Q: What does HSE06@PBE give for monoclinic CsRbCl8 (cesium rubidium chloride) [No. 7]?
A: The calculated smallest direct gap is 3.853 eV.

Q: What does HSE03 give for tetragonal CuLaOSe [No. 129] ((001)-plane biaxial strain: +3%, cell clamped out of plane)?
A: The calculated smallest direct gap is 2.436 eV.
In the lab, unstrained CuLaOSe (P4/nmm) shows a band gap of 2.8 eV (direct).

Q: What does DFT-PBE give for a freestanding sheet of S2Se2TiZr (uniaxial ΔL/L0 = +2% along the in-plane direction orthogonal to a shortest lattice vector) (remark: doubtful: the gap is so narrow that the bands may be crossed or inverted)?
A: The calculated smallest direct gap is 0.115 eV.

Q: What does hybrid DFT (HSE06) give for tetragonal N3O4Sc3Si2 [No. 119]?
A: The calculated smallest direct gap is 3.508 eV.

Q: What does DFT-PBE give for orthorhombic HfTi3O8 (hafnium titanium oxide) [No. 21] ((010) biaxial strain, ε = +1.5%)?
A: The calculated smallest direct gap is 2.143 eV.

Task: estimate the GW (G0W0 from LDA) result for trigonal KTlI2 (potassium thallium iodide) [No. 164].
Answer: calculated smallest direct gap 4.385 eV

Q: What does HSEsol give for a sheet of GeSe (+3% biaxial strain in its plane)?
A: The calculated smallest direct gap is 1.522 eV.

Q: What does DFT (LDA) give for a sheet of WMoS2Se2?
A: The calculated smallest direct gap is 1.471 eV.

Q: What does WC give for monoclinic Hf2ZrTiO8 (hafnium zirconium titanium oxide) [No. 10] (+1% [001] uniaxial strain)?
A: The calculated smallest direct gap is 2.338 eV.

Task: estimate the GW (G0W0 from PBE) result for trigonal InAlN2 (indium aluminum nitride) [No. 156].
Answer: calculated smallest direct gap 2.046 eV
Experimentally, Al0.5In0.5N (alloy, wurtzite, P63mc) has an optical gap of 2.56 eV (film, sputtered on sapphire, degenerate n-type 10^20-10^21 cm-3, Burstein-Moss shifted).

Q: What does DFT (r2SCAN) give for Sr2ZrTiO6 [I4/m] (-2.25% uniaxial strain along [110])?
A: The calculated smallest direct gap is 3.169 eV.

Task: estimate the DFT (r2SCAN) result for Ca4SeTe3 [P-4m2].
Answer: calculated smallest direct gap 3.077 eV

Task: estimate the DFT-PBE result for ZnAl2O4 [Fd-3m] (on the lattice of ZnGa2O4).
Answer: calculated smallest direct gap 3.094 eV

Q: What does HSE06@PBE give for a sheet of Zr4SSe7 (+1.5% biaxial strain in its plane)?
A: The calculated smallest direct gap is 1.659 eV.

Task: estimate the hybrid DFT (HSE06) result for cubic K2TlScBr6 (potassium thallium scandium bromide) [No. 225].
Answer: calculated smallest direct gap 3.833 eV

Q: What does hybrid DFT (HSE06) give for tetragonal Sr2CaTi3O9 (strontium calcium titanium oxide) [No. 123] (P = 6 GPa)?
A: The calculated smallest direct gap is 3.808 eV.